Calculated properties

I-copper tungsten sulfide in I-42m, #121 by r2SCAN-L (remark: doubtful: it includes the strain energy of another functional's geometry) → E_f -0.55 eV/atom
VNi3Se4 (vanadium nickel selenide) in P-42m, #111 by MS0 (remark: doubtful: it includes the strain energy of another functional's geometry) → E_f -0.29 eV/atom
Ag2CdSnS2Se2 in Aem2, #39 by PET-MAD-S 1.6 (machine-learned potential) → E_f -0.36 eV/atom
VPbO2 in R-3m by RPA@r2SCAN → E_f -1.79 eV/atom
intermetallic Ta2Co in I4/mcm, #140 by DFT-HSE06 → E_f -0.06 eV/atom
Pb2I3Br in P-3m1, #164 by PET-MAD-S 1.6 (machine-learned potential) → E_f -0.74 eV/atom
LiNbO3-type ZnGeO3 in R3c by RPA@r2SCAN → E_f -1.77 eV/atom
Hg4SiGe3 in Pmm2 by DFT-PBEsol → E_f 0.20 eV/atom